DFT results

Q: What does HSE06 give for Ga$_4$PSb$_3$ [Cm] (-2.4% biaxial strain in the (001) plane)?
A: The strain energy is 11.78 meV/atom and the average in-plane normal stress (+ tensile, − compressive) is -3.046 GPa.

Task: estimate the r2SCAN result for HgCdC$_4$N$_4$S$_4$ [I-4] (-3% uniaxial strain along [100]).
Answer: strain energy 1.195 meV/atom and tension-positive uniaxial stress -0.636 GPa